## CdHfO3 (R32)
DFT (PBE) results
remark: doubtful
cell parameter along the c axis: 14.79 Å

## MoNiSi (F-43m), neutral Ni vacancy, 24-atom cell
DFT (PBEsol) results
density of states within about 0.4 eV of the Fermi energy: 0.934 states/eV per atom
spin polarisation near the Fermi level: 7.48 %
maximum local spin moment: 0.270 μ_B

## Sb<sub>2</sub>Se<sub>3</sub> (Pnma, no. 62), two-dimensional crystal, 1-layer slab
PBE+D3 results
electron affinity χ: 4.3 eV
lab value: Sb2Se3 (Pnma): electron affinity 4.15 eV

## In<sub>2</sub>Te<sub>3</sub> (R-3m, no. 166), two-dimensional crystal, 2L
PBE+D3(BJ) results
work function φ: 5.2 eV